DFT results

the CH$_{3}$C(C)C(CH)(CH$_{3}$)O/Ru(0001) adsorption system was studied in rev-vdW-DF2 (remark: this method missed its lab check), where its energy of formation from CH$_{4}$(g), H$_{2}$O(g) and H$_{2}$(g) equals 4.86 eV.
Within HSE06-D3//r2SCAN+rVV10, acetylacetone (enol) adsorbed on fluorinated wurtzite ZnO(10-10), with 11.9 F per nm² (coverage 0.75 per nm², intact) (remark: not checked against measurements; the surface is metastable, as it has a lower form; at best metastable, as a reacted form is lower in r2SCAN+rVV10; a bond of the surface opens) is found to have an energy of adsorption, negative when adsorption is favorable of -1.20 eV.